First-principles data

Ti₂CrIr₂CuAl₂ (P4̄m2, No. 115) by r2SCAN => average Bader charge of Ti 1.43 e, average Bader charge of Cr 0.23 e, average Bader charge of Ir -3.10 e, average Bader charge of Cu -0.52 e, average Bader charge of Al 1.81 e
Sc₂ZrPdCu₂Al₃ (Amm2, No. 38) by r2SCAN => imaginary part of the dielectric constant due to interband transitions at 0.5 eV 78, imaginary part of the dielectric constant due to interband transitions at 0.75 eV 41, imaginary part of the dielectric constant due to interband transitions at 1 eV 29, imaginary part of the dielectric constant due to interband transitions at 1.25 eV 21, imaginary part of the dielectric constant due to interband transitions at 1.5 eV 19, imaginary part of the dielectric constant due to interband transitions at 2 eV 17